First-principles data

Calculations on Al4 C1 O4 in Cmc2$_{1}$, no. 36 with r2SCAN yield an ε$_{∞}$ of 3.14, a lowest optical phonon frequency at Γ of 159 cm^-1 and a highest zone-centre phonon wavenumber with the longitudinal-optical (LO) correction of 954 cm^-1.

With r2SCAN, we obtain for double perovskite Sr$_{2}$CdTeO$_{6}$ an ε$_{∞}$ of 3.84, a lowest optical phonon frequency at Γ of 87 cm^-1 and a highest zone-centre phonon wavenumber with the longitudinal-optical (LO) correction of 723 cm^-1.

With r2SCAN, we obtain for C$_{4}$H$_{6}$O$_{3}$N$_{2}$ in P2$_{1}$2$_{1}$2$_{1}$, no. 19 an ε$_{∞}$ of 2.53.

Calculations on Al2 Ca1 O4 in P2$_{1}$/m, no. 11 with r2SCAN yield an ε$_{∞}$ of 3.08, a lowest optical phonon frequency at Γ of 158 cm^-1 and a highest zone-centre phonon wavenumber with the longitudinal-optical (LO) correction of 845 cm^-1.

With HSE06, on the structure from r²SCAN+U, we obtain for Ni1 O6 V2 in P$\bar{1}$, no. 2 an ε$_{∞}$ of 5.03.

Calculations on Ag2 S3 Si1 in P2$_{1}$/c, no. 14 with r2SCAN yield an ε$_{∞}$ of 5.81, a lowest optical phonon frequency at Γ of 27 cm^-1 and a highest zone-centre phonon wavenumber with the longitudinal-optical (LO) correction of 592 cm^-1.